Computed values

With GGA-PBE, we obtain for KYS₂ (R3̄m, #166) (uniaxial [11̄00] strain of +1.5%) a strain energy Es of 1.340 meV per atom and a σ_uniaxial (tensile > 0) of 1.143 GPa.